Crystal & Space group & Theory & Net moment [μB per atom] \\
\hline
Ga7Ge2 & Pmna & r2SCAN & 0.0 \\